Computed values

La8P3OTe4 (R-3m) by r2SCAN+rVV10 -> width of the energy range where the principal components of Re ε differ in sign 0.00 eV, absorptive part ε_2 of the interband dielectric function averaged from 800 to 2500 nm 13
MgNi3In2 (P6/mmm) by r2SCAN meta-GGA -> width of the energy range where the principal components of Re ε differ in sign 0.00 eV, absorptive part ε_2 of the interband dielectric function averaged from 800 to 2500 nm 35
Pd6PtGa (P4/mmm) by r2SCAN meta-GGA -> width of the energy range where the principal components of Re ε differ in sign 0.00 eV, absorptive part ε_2 of the interband dielectric function averaged from 800 to 2500 nm 55
BaAgAuIn (R3m) by r2SCAN meta-GGA -> width of the energy range where the principal components of Re ε differ in sign 0.00 eV, absorptive part ε_2 of the interband dielectric function averaged from 800 to 2500 nm 26